Computed values

| formula | space group | functional | net magnetic moment [μB/atom] |
|---|---|---|---|
| orthorhombic TlAgTi₂V₂O₁₀ | #33 | r²SCAN+U | 0.00 |